Computed values

According to rVV10, neutral interstitial bromine (Br_i) in tin(II) bromide (No. 176) (36-atom cell, Sn-rich) has a defect formation energy of 2.37 eV. At the HSE06 level, RbCa2Cl5 (No. 71) shows a calculated band gap of 6.15 eV. According to PBEsol, Ba2CuPd5O8 (No. 115) has a density of states within about 0.4 eV of the Fermi level of 0.410 states/eV per atom and an energy of mixing from BaCu3O4 and BaPd3O4 in the Pm-3n structure of -9.467 meV/atom. According to HSE06, Ta2W2C3Si(010) surface (No. 12) (6.1 Å film) has a calculated band gap of 0.00 eV. According to HSE06, AuSn4Sb3(010) surface (No. 31) (8.0 Å film) (remark: doubtful: it includes the strain energy of another functional's geometry) has a surface energy of 0.34 J/m2. According to HSE06, the (11-20) surface of Sc2CuGa3 (P3m1) (6.3 Å film) (remark: doubtful: it includes the strain energy of another functional's geometry) has a surface energy of 1.51 J/m2. At the r²SCAN+SOC level, Rh5Sn (No. 65) shows a density of states within about 0.2 eV of the Fermi level of 1.137 states/eV per atom. According to PET-OMat-S (machine-learned potential), CoPt2Cu (No. 166) has a shear modulus (Hill average) of 81.73 GPa, a Young's modulus (Hill average) of 215.4 GPa, an elastic constant C11 of 339.5 GPa, an elastic constant C12 of 135.0 GPa, an elastic constant C13 of 123.3 GPa and an elastic constant C33 of 328.9 GPa.